Simulation summary

PBEsol ΔSCF on r2SCAN geometries predicts that Sc_Mg–V_O in B1 MgO (charge +1, atom: Mg with 5 O at 2.06 to 2.14 Å, 2.1 Å from the defect) (remark: such values missed their lab check, which had only other elements; the frozen core may make Mg's shifts 10 to 20% too large) has a ΔE_B(Mg 2p) relative to the perfect crystal of 0.08 eV.